| Compound | Space group | Case | Method | Result | experimental value |
|---|---|---|---|---|---|
| TlAlSb2 | P-4m2, no. 115 | [100]–[001] shear strain: +3% | PET-OMAD-S (machine-learned potential) | lowest zone-center optical phonon frequency (negative if imaginary) 37.28 cm^-1 | - |
| PtAg3 | Pm-3m, no. 221 | +2.25% biaxial strain parallel to (001) | SevenNet-l3i5 (machine-learned potential) | lowest zone-center optical phonon frequency (negative if imaginary) 95.98 cm^-1 | - |
| half-Heusler MnPtSn | F-43m, no. 216 | - | DFT-PBE | lowest zone-center optical phonon frequency (negative if imaginary) 153.9 cm^-1 | - |
| cubic SnTiO3 | Pm-3m, no. 221 | - | DFT (LDA) | lowest zone-center optical phonon frequency (negative if imaginary) -185.1 cm^-1 | - |
| Zr2TiMoN4 | I-4m2, no. 119 | - | PET-OMAD-S (machine-learned potential) | lowest zone-center optical phonon frequency (negative if imaginary) -137.7 cm^-1 | - |
| Al4PAs2Sb | R3m, no. 160 | +0.5% [0001] uniaxial strain | DFT-PBEsol | lowest zone-center optical phonon frequency (negative if imaginary) 47.46 cm^-1 | - |
| Sc2InGaSe6 | R3 | - | SevenNet-0 (machine-learned potential) | lowest zone-center optical phonon frequency (negative if imaginary) 41.04 cm^-1 | - |
| ZnBi2SiO6 | R3, no. 146 | - | DFT-PBEsol | lowest zone-center optical phonon frequency (negative if imaginary) 91.10 cm^-1 | - |
| MgCuBiBr | P4/mmm, no. 123 | - | PET-OMat-S (machine-learned potential) | lowest zone-center optical phonon frequency (negative if imaginary) -62.94 cm^-1 | - |
| RbN2 | I4/mmm, no. 139 | +0.75% biaxial strain parallel to (100) | DFT-PBEsol | lowest zone-center optical phonon frequency (negative if imaginary) 165.4 cm^-1 | - |
| Ti2CdPb | Pmmm, no. 47 | +1.5% biaxial strain parallel to (001) | WC | lowest zone-center optical phonon frequency (negative if imaginary) 69.06 cm^-1 | - |
| niobium iron antimonide (NbFeSb) | F-43m, no. 216 | - | PBE+U | lowest zone-center optical phonon frequency (negative if imaginary) 197.0 cm^-1 | - |
| r-boron nitride | R3m, no. 160 | - | rev-vdW-DF2 | lowest zone-center optical phonon frequency (negative if imaginary) 741.0 cm^-1 | - |
| gallium mononitride (GaN) | - | - | DFT (LDA) | lowest zone-center optical phonon frequency (negative if imaginary) 140.0 cm^-1 | - |
| Al2Nb | P6/mmm | on the lattice of Al2Mo | DFT-PBEsol | lowest zone-center optical phonon frequency (negative if imaginary) 110.3 cm^-1 | - |
| GeSi2 | P3m1, no. 156 | -1% [0001] uniaxial strain | DFT-PBEsol | lowest zone-center optical phonon frequency (negative if imaginary) 69.32 cm^-1 | - |
| Y2TaNbO8 | P2 | - | SevenNet-0 (machine-learned potential) | lowest zone-center optical phonon frequency (negative if imaginary) 110.2 cm^-1 | - |
| alumotantite (aluminum orthotantalate) | - | - | DFT-r2SCAN | lowest zone-center optical phonon frequency (negative if imaginary) 89.77 cm^-1 | - |
| Th2In | I4/mcm | - | DFT-r2SCAN | lowest zone-center optical phonon frequency (negative if imaginary) 54.92 cm^-1 | - |
| GaAl5N6 | Amm2 | - | PET-MAD-S 1.6 (machine-learned potential) | lowest zone-center optical phonon frequency (negative if imaginary) 23.33 cm^-1 | - |
| SnC3O8 | C2/m, no. 12 | - | DFT-PBE | lowest zone-center optical phonon frequency (negative if imaginary) -849.5 cm^-1 | - |
| Co2Ni3Si10 | R-3m, no. 166 | - | SevenNet-l3i5 (machine-learned potential) | lowest zone-center optical phonon frequency (negative if imaginary) 44.79 cm^-1 | - |
| MgZnO2 | Pm, no. 6 | - | DFT-PBEsol | lowest zone-center optical phonon frequency (negative if imaginary) 81.76 cm^-1; mean high-frequency relative permittivity 3.875; directionally averaged long-wavelength refractive index 1.968 | - |
| vanadium(IV) sulfide (VS2) | - | 2D sheet, at the lattice parameters of WS2 | DFT-PBE | lowest zone-center optical phonon frequency (negative if imaginary) 198.9 cm^-1 | - |
| SbNbO4 | Pna21 | -0.5% biaxial strain in the (001) plane | DFT-PBEsol | lowest zone-center optical phonon frequency (negative if imaginary) 49.48 cm^-1; mean high-frequency relative permittivity 6.436; directionally averaged long-wavelength refractive index 2.537 | unstrained SbNbO4 (stibiocolumbite, Pna21): refractive index 2.46 (at 589 nm, greatest principal value) |
| cubic perovskite lead(II) titanate | - | - | SevenNet-0 (machine-learned potential) | lowest zone-center optical phonon frequency (negative if imaginary) -184.5 cm^-1 | - |
| AuGaPAs | Pm | - | PET-MAD-S 1.6 (machine-learned potential) | lowest zone-center optical phonon frequency (negative if imaginary) 35.40 cm^-1 | - |
| SiGe | P-3m1 | +4.5% biaxial strain in the (0001) plane | revPBE | lowest zone-center optical phonon frequency (negative if imaginary) 48.15 cm^-1 | - |
| La2MnAlO6 | R-3, no. 148 | - | PET-OMat-S (machine-learned potential) | lowest zone-center optical phonon frequency (negative if imaginary) -631.7 cm^-1 | - |
| Si3P4 | P31c, no. 159 | - | DFT-PBEsol | lowest zone-center optical phonon frequency (negative if imaginary) 77.57 cm^-1 | - |
| InScAl2O6 | P21/c, no. 14 | +1% biaxial strain parallel to (001) | PET-MAD-S 1.6 (machine-learned potential) | lowest zone-center optical phonon frequency (negative if imaginary) -79.70 cm^-1 | - |
| yttrium monoaluminate (YAlO3) | I4/mcm, no. 140 | - | SevenNet-0+D3(BJ) (machine-learned potential) | lowest zone-center optical phonon frequency (negative if imaginary) -153.9 cm^-1 | - |